Simulation summary

| compound | case | functional | remark | result |
|---|---|---|---|---|
| a-HfO₂ with an OH site density of 6.7 sites/nm² | reaction OH* + benzotriazole → C6H4N3* + H2O, 1.19 nm² supercell, gas pressure 10 Pa | transition-state theory on optB88-vdW//r2SCAN+rVV10 | r2SCAN+rVV10 missed its lab check on sticking probabilities; a lower path may exist; one patch of a glass that a learned potential made; other bonds change too; the product can fall back, so it assumes a further step that takes 1 s | base-10 logarithm of the per-site net rate in s⁻¹ at 150 °C, assuming no competing reactions -3.9; base-10 logarithm of the per-site net rate in s⁻¹ at 250 °C, assuming no competing reactions -2.9; base-10 logarithm of the per-site net rate in s⁻¹ at 350 °C, assuming no competing reactions -1.8; base-10 logarithm of the per-site net rate in s⁻¹ at 450 °C, assuming no competing reactions -1.1 |
| clean (110) surface of tungsten | reaction [S]* + Hf(MeCp)2Me(OMe) → Me* + [S]Hf(MeCp)2(OMe)* (Hf(MeCp)2Me(OMe) = methoxo(methyl)bis(methylcyclopentadienyl)hafnium) at a full inhibitor layer of butanethiol (bound by BuSH → C4H9* + S* + ½ H2; 2.7 per nm²), 1.48 nm² supercell, gas pressure 10 Pa | transition-state theory on r2SCAN+rVV10 | not checked against measurements; from a constrained structure, not a true saddle; the product can fall back, so it assumes a further step that takes 1 s; with estimated vibrations | base-10 logarithm of the per-site net rate in s⁻¹ at 150 °C, assuming no competing reactions -22.5; base-10 logarithm of the per-site net rate in s⁻¹ at 250 °C, assuming no competing reactions -21.6; base-10 logarithm of the per-site net rate in s⁻¹ at 350 °C, assuming no competing reactions -20.8 |
| amorphous SiO2 with 4.1 OH per nm² | reaction Ru(PhEt)(Et-chd) → Ru(PhEt)* + Et-chd (Ru(PhEt)(Et-chd) = (1-ethyl-1,4-cyclohexadiene)(ethylbenzene)ruthenium) at a full inhibitor layer of (dimethylamino)trimethylsilane (bound by SiMe3(NMe2) + H* → SiC3H9* + C2H7N; 2.8 per nm²), 1.45 nm² cell, gas at 10 Pa | transition-state theory on ωB97M-V//r2SCAN+rVV10 | not checked against measurements; a higher saddle may lie on the way; crowded by its periodic images; from a constrained structure, not a true saddle; one patch of a glass that a learned potential made; other bonds change too; the constraint may raise the top; the slab has a lower form; the top is only rough; with estimated vibrations | base-10 logarithm of the per-site net rate in s⁻¹ at 150 °C, assuming no competing reactions -38.1; base-10 logarithm of the per-site net rate in s⁻¹ at 250 °C, assuming no competing reactions -31.2; base-10 logarithm of the per-site net rate in s⁻¹ at 350 °C, assuming no competing reactions -26.5 |
| a-Al₂O₃ with an OH site density of 7.2 sites/nm² | reaction butanal → butanal* (bound by its C and its O), 1.11 nm² supercell, gas pressure 10 Pa | transition-state theory on rev-vdW-DF2//r2SCAN+rVV10 | this method missed its lab check on sticking probabilities; includes a surface proton's move; one patch of a glass that a learned potential made; the product can fall back, so it assumes a further step that takes 1 s; the product is barely a minimum; the slab has a lower form; with estimated vibrations | base-10 logarithm of the per-site net rate in s⁻¹ at 150 °C, assuming no competing reactions -10.6; base-10 logarithm of the per-site net rate in s⁻¹ at 250 °C, assuming no competing reactions -11.5; base-10 logarithm of the per-site net rate in s⁻¹ at 350 °C, assuming no competing reactions -12.0; base-10 logarithm of the per-site net rate in s⁻¹ at 450 °C, assuming no competing reactions -12.4 |
| clean (0001) surface of ruthenium | reaction [C4H9S]* + TiCl4 → Cl* + [C4H9S]TiCl3 at a full inhibitor layer of butanethiol (bound by BuSH → C4H9S* + ½ H2; 5.7 per nm²), less one molecule per cell,, 1.57 nm² supercell, gas pressure 10 Pa | transition-state theory on optB88-vdW//r2SCAN+rVV10 | not checked against measurements; each molecule is taken to wait as the bound ion; from a constrained structure, not a true saddle; the adsorbed precursor is ionized, so this holds only at about one per cell; the products lie above the transition state; the separated products may be too high; the top may be a constrained point on the way into the layer; with estimated vibrations | base-10 logarithm of the per-site net rate in s⁻¹ at 150 °C, assuming no competing reactions -16.5; base-10 logarithm of the per-site net rate in s⁻¹ at 250 °C, assuming no competing reactions -9.7; base-10 logarithm of the per-site net rate in s⁻¹ at 350 °C, assuming no competing reactions -5.2 |
| amorphous Si₃N₄, surface groups: 4.3 NH₂/nm² + 4.3 NH/nm² | reaction C2H5S2* → C2H4S + S* + H* at a full inhibitor layer of 1,2-ethanedithiol (bound by ethanedithiol + NH2* → C2H5S2* + NH3; 3.4 per nm²), cell footprint 1.16 nm² | transition-state theory on HSE06-D3(BJ)//r2SCAN+rVV10 | r2SCAN+rVV10 missed its lab check on layers' densities and losses; its edge-sharing tetrahedra may be unusually reactive; one patch of a glass that a learned potential made; other bonds change too; the reference surface relaxed to a lower form; the slab has a lower form | base-10 logarithm of the per-site net rate in s⁻¹ at 150 °C, assuming no competing reactions -13.7; base-10 logarithm of the per-site net rate in s⁻¹ at 250 °C, assuming no competing reactions -8.7; base-10 logarithm of the per-site net rate in s⁻¹ at 350 °C, assuming no competing reactions -5.3; base-10 logarithm of the per-site net rate in s⁻¹ at 450 °C, assuming no competing reactions -2.9 |
| pristine (100) surface of TiN | reaction EtOH → C2H5O* + H* (by C-H scission, with the H going to the surface's N; EtOH = ethanol), 1.16 nm² supercell, gas pressure 10 Pa | transition-state theory on rev-vdW-DF2//r2SCAN+rVV10 | this method missed its lab check on sticking probabilities; the product can fall back, so it assumes a further step that takes 1 s; with estimated vibrations | base-10 logarithm of the per-site net rate in s⁻¹ at 150 °C, assuming no competing reactions -16.9; base-10 logarithm of the per-site net rate in s⁻¹ at 250 °C, assuming no competing reactions -16.1; base-10 logarithm of the per-site net rate in s⁻¹ at 350 °C, assuming no competing reactions -15.5; base-10 logarithm of the per-site net rate in s⁻¹ at 450 °C, assuming no competing reactions -15.0 |
| clean (110) surface of molybdenum | reaction C6H6N* + H2O → aniline + OH* at a full inhibitor layer of aniline (bound by aniline → C6H6N* + ½ H2; 2.6 per nm²), 1.54 nm² supercell, gas pressure 10 Pa | transition-state theory on rev-vdW-DF2//r2SCAN+rVV10 | r2SCAN+rVV10 missed its lab check on layers' densities and losses; the loss may only thin the layer | base-10 logarithm of the per-site net rate in s⁻¹ at 150 °C, assuming no competing reactions -15.4; base-10 logarithm of the per-site net rate in s⁻¹ at 250 °C, assuming no competing reactions -11.0; base-10 logarithm of the per-site net rate in s⁻¹ at 350 °C, assuming no competing reactions -8.5; base-10 logarithm of the per-site net rate in s⁻¹ at 450 °C, assuming no competing reactions -7.2 |
| clean (111) surface of copper | reaction [C8H17S]* + HfCl4 → Cl* + [C8H17S]HfCl3 at a full inhibitor layer of 1-octanethiol (bound by OctSH → C8H17S* + ½ H2; 6.1 per nm²), less one molecule per cell,, 1.48 nm² supercell, gas pressure 10 Pa | transition-state theory on r2SCAN+rVV10 | not checked against measurements; from a constrained structure, not a true saddle; the products lie above the transition state; the separated products may be too high; the top may be a constrained point on the way into the layer; with estimated vibrations | base-10 logarithm of the per-site net rate in s⁻¹ at 150 °C, assuming no competing reactions -11.3; base-10 logarithm of the per-site net rate in s⁻¹ at 250 °C, assuming no competing reactions -9.3; base-10 logarithm of the per-site net rate in s⁻¹ at 350 °C, assuming no competing reactions -7.9 |